Relaxed structures from a DFT study of a free-standing 1.51 nm diameter [001] nanowire of NiSi (Pnma); 84 atoms per repeat

They can include metastable forms, forms that only their symmetry keeps from distorting, and reference structures, such as a clean host or a free molecule. Many lattices were held, and may come from another functional.

A wire (42 Ni and 42 Si atoms), relaxed in PBEsol:
84
Lattice="5.5713 0 0 0 25.8 0 0 -12.9 22.3435" pbc="T F F"
Ni 1.598 5.159 4.237
Ni 3.842 6.456 4.178
Ni 1.596 7.751 4.24
Si 5.054 4.782 5.003
Si 5.054 8.128 5.007
Si 2.686 3.529 5.368
Si 2.687 9.378 5.373
Si 2.396 6.454 5.843
Ni 1.151 2.203 6.355
Ni 1.15 10.701 6.358
Ni 4.557 3.267 6.649
Ni 1.081 4.784 6.729
Ni 4.584 6.452 6.699
Ni 1.08 8.121 6.732
Ni 4.557 9.64 6.656
Si 3.053 1.665 7.275
Si 3.05 11.24 7.282
Si 5.431 0.855 7.535
Si 5.43 12.047 7.541
Si 3.263 4.805 7.611
Si 3.264 8.098 7.614
Si 0.488 3.261 8.317
Si 0.527 6.451 8.316
Si 0.489 9.644 8.322
Ni 3.784 0.332 8.94
Ni 3.783 12.572 8.947
Ni 1.731 1.583 9.173
Ni 3.848 3.09 9.171
Ni 3.871 6.451 9.186
Ni 3.848 9.812 9.175
Ni 1.731 11.321 9.181
Ni 1.783 4.811 9.318
Ni 1.783 8.09 9.32
Si 5.27 1.455 10.092
Si 5.093 4.744 10.145
Si 5.092 8.157 10.147
Si 5.268 11.446 10.098
Si 2.544 0.149 10.799
Si 2.545 12.752 10.807
Si 2.319 3.078 10.872
Si 2.322 6.45 10.852
Si 2.318 9.822 10.876
Ni 4.565 0.153 11.733
Ni 4.51 3.03 11.71
Ni 4.518 6.449 11.658
Ni 4.51 9.869 11.714
Ni 4.566 12.745 11.742
Ni 1.044 4.788 11.811
Ni 1.044 8.11 11.812
Ni 1.085 1.463 11.944
Ni 1.085 11.436 11.949
Si 3.239 4.793 12.601
Si 3.239 8.105 12.603
Si 3.239 1.412 12.967
Si 3.238 11.485 12.974
Si 0.382 3.242 13.42
Si 0.43 6.449 13.373
Si 0.382 9.654 13.423
Si 5.493 0.482 13.768
Si 5.494 12.414 13.778
Ni 3.794 3.387 14.215
Ni 3.772 6.448 14.213
Ni 3.794 9.509 14.218
Ni 1.72 4.832 14.345
Ni 1.72 8.064 14.346
Ni 1.667 1.775 14.47
Ni 1.668 11.119 14.474
Si 5.091 4.938 15.247
Si 5.091 7.958 15.248
Ni 4.03 1.3 15.3
Ni 4.029 11.595 15.306
Si 2.271 6.447 15.986
Si 0.238 2.38 16.137
Si 2.533 3.109 16.099
Si 2.532 9.784 16.103
Si 0.238 10.515 16.14
Ni 1.051 4.662 16.842
Ni 1.05 8.231 16.844
Ni 4.526 6.447 16.933
Ni 4.374 3.747 17.085
Ni 4.374 9.147 17.087
Si 2.952 5.152 18.085
Si 2.952 7.741 18.086
Si 0.85 6.446 18.296

A wire (42 Ni and 42 Si atoms), relaxed in PBEsol:
84
Lattice="5.5713 0 0 0 25.8 0 0 -12.9 22.3435" pbc="T F F"
Ni 3.815 6.449 4.131
Ni 1.574 5.155 4.202
Ni 1.574 7.743 4.201
Si 5.031 4.789 4.964
Si 5.031 8.109 4.963
Si 2.654 3.535 5.353
Si 2.653 9.364 5.352
Si 2.38 6.449 5.805
Ni 1.133 2.207 6.366
Ni 1.133 10.692 6.365
Ni 4.537 3.3 6.62
Ni 4.537 9.598 6.619
Ni 1.051 4.805 6.702
Ni 4.554 6.45 6.676
Ni 1.051 8.094 6.701
Si 3.062 1.686 7.238
Si 3.063 11.213 7.237
Si 5.425 0.849 7.537
Si 5.425 12.051 7.536
Si 3.223 4.816 7.594
Si 3.223 8.083 7.594
Si 0.444 3.296 8.298
Si 0.48 6.45 8.308
Si 0.444 9.604 8.297
Ni 3.759 0.364 8.93
Ni 3.759 12.536 8.928
Ni 1.704 1.617 9.102
Ni 1.704 11.283 9.101
Ni 3.816 3.115 9.153
Ni 3.829 6.45 9.187
Ni 3.816 9.785 9.152
Ni 1.749 4.825 9.31
Ni 1.749 8.075 9.309
Si 5.256 1.489 10.066
Si 5.256 11.411 10.065
Si 5.06 4.751 10.153
Si 5.06 8.149 10.152
Si 2.477 0.193 10.757
Si 2.285 3.087 10.849
Si 2.286 9.813 10.849
Si 2.477 12.706 10.755
Si 2.259 6.45 10.859
Ni 4.504 0.175 11.668
Ni 4.469 3.028 11.701
Ni 4.486 6.45 11.669
Ni 4.469 9.872 11.701
Ni 4.504 12.725 11.667
Ni 0.991 4.765 11.833
Ni 0.991 8.136 11.833
Ni 1.048 1.492 11.929
Ni 1.048 11.408 11.928
Si 3.177 4.828 12.583
Si 3.177 8.073 12.583
Si 3.195 1.388 12.991
Si 3.195 11.513 12.99
Si 0.392 6.45 13.407
Si 0.297 3.171 13.477
Si 0.297 9.73 13.477
Si 5.51 0.383 13.639
Si 5.51 12.518 13.638
Ni 3.68 3.376 14.124
Ni 3.679 9.525 14.124
Ni 3.756 6.451 14.237
Ni 1.651 4.799 14.354
Ni 1.651 8.101 14.354
Ni 1.606 1.74 14.571
Ni 1.607 11.16 14.571
Ni 4.523 1.549 15.278
Si 5.032 4.856 15.283
Si 5.032 8.045 15.283
Ni 4.525 11.352 15.277
Si 2.286 6.451 15.985
Si 2.71 3.179 16.12
Si 2.711 9.722 16.12
Si 0.521 2.446 16.532
Si 0.522 10.455 16.532
Ni 1.109 4.7 16.841
Ni 1.109 8.202 16.841
Ni 4.567 6.45 16.908
Ni 4.48 3.759 17.245
Ni 4.481 9.141 17.246
Si 2.992 5.174 18.108
Si 2.993 7.726 18.108
Si 0.857 6.451 18.332

A wire (42 Ni and 42 Si atoms), relaxed in r2SCAN:
84
Lattice="5.5713 0 0 0 25.8 0 0 -12.9 22.3435" pbc="T F F"
Ni 3.814 6.449 4.134
Ni 1.545 5.127 4.203
Ni 1.544 7.768 4.202
Si 4.995 4.761 4.961
Si 4.994 8.138 4.961
Si 2.635 3.509 5.361
Si 2.634 9.388 5.36
Si 2.352 6.449 5.784
Ni 1.124 2.179 6.378
Ni 1.124 10.72 6.377
Ni 4.513 3.283 6.631
Ni 4.513 9.617 6.63
Ni 1.033 4.791 6.695
Ni 4.524 6.449 6.671
Ni 1.032 8.108 6.694
Si 3.044 1.656 7.249
Si 3.043 11.245 7.248
Si 5.379 0.859 7.536
Si 5.379 12.04 7.535
Si 3.2 4.817 7.576
Si 3.2 8.082 7.575
Si 0.431 3.281 8.299
Si 0.461 6.45 8.292
Si 0.431 9.619 8.298
Ni 3.745 0.334 8.939
Ni 3.745 12.567 8.938
Ni 1.698 1.616 9.126
Ni 1.698 11.284 9.124
Ni 3.818 3.12 9.157
Ni 3.83 6.45 9.181
Ni 3.817 9.78 9.155
Ni 1.733 4.827 9.294
Ni 1.733 8.073 9.293
Si 5.238 1.475 10.057
Si 5.07 4.756 10.141
Si 5.07 8.144 10.14
Si 5.238 11.425 10.056
Si 2.474 0.161 10.763
Si 2.294 9.805 10.85
Si 2.473 12.738 10.761
Si 2.294 3.095 10.851
Si 2.275 6.45 10.854
Ni 4.502 0.156 11.666
Ni 4.47 3.044 11.701
Ni 4.482 6.45 11.676
Ni 4.47 9.857 11.701
Ni 4.501 12.744 11.665
Ni 0.998 4.774 11.822
Ni 0.997 8.127 11.821
Ni 1.052 1.487 11.902
Ni 1.051 11.414 11.902
Si 3.17 4.828 12.592
Si 3.17 8.073 12.591
Si 3.194 1.387 12.97
Si 3.194 11.513 12.969
Si 0.383 6.451 13.416
Si 0.298 3.169 13.474
Si 0.298 9.731 13.473
Si 5.499 0.396 13.629
Si 5.498 12.504 13.628
Ni 3.686 3.369 14.132
Ni 3.686 9.531 14.132
Ni 3.773 6.451 14.267
Ni 1.648 4.804 14.351
Ni 1.648 8.096 14.35
Ni 1.608 1.737 14.554
Ni 1.608 11.164 14.553
Ni 4.579 1.568 15.296
Si 5.056 4.839 15.29
Si 5.057 8.062 15.291
Ni 4.578 11.331 15.296
Si 2.306 6.451 16.006
Si 2.723 3.132 16.127
Si 2.723 9.77 16.127
Si 0.57 2.402 16.592
Si 0.57 10.499 16.592
Ni 1.145 4.677 16.84
Ni 1.145 8.224 16.841
Ni 4.602 6.451 16.916
Ni 4.5 3.715 17.225
Ni 4.499 9.186 17.225
Si 3.037 5.168 18.101
Si 3.037 7.733 18.101
Si 0.941 6.451 18.296
